Computed values

We ran DFT-r2SCAN on a Zn atom (neighbours O at 1.86, 1.87 and 1.89 Å; nearest metal Ga at 2.75 Å; 2.62 Å from the defect) at an O vacancy (charge +2; the missing O was bonded to 1 In and 2 Zn; nearest metals Zn at 2.6 Å, Zn at 2.7 Å, In at 3.1 Å, Zn at 3.5 Å and Ga at 3.6 Å) in a-InGaZnO4 (cooling rate 270 K/ps) (remark: not checked against measurements; a learned potential made the glass; includes a lasting rearrangement of the glass; without the cell's charged background, about 0.2 eV higher per unit of positive charge; with the core hole its sign may differ) and found that its Zn 1s binding energy shift in the initial-state approximation, relative to the Zn mean in the pristine film is 0.74 eV and its initial-state ΔBE(Zn 1s) vs. the same atom without the defect is 1.19 eV.